Calculated properties

With r2SCAN+D3(BJ), we obtain for Nb2VS6 in Cm a volume of 19.0 Å³/atom. With HSE06, we obtain for Hf3Zr3AuSb2 in P-62m a density of states within about 0.2 eV of the Fermi level of 0.450 states/eV per atom. Calculations on the neutral point defect Li$_\text{i}$ in rock-salt CdO (32-atom cell, O-rich) with PBEsol yield a formation energy of -0.35 eV. With r2SCAN, we obtain for the (001) NbWB surface in Cmcm (4.7 Å film) a density of states within about 0.2 eV of the Fermi level of 0.425 states/eV per atom.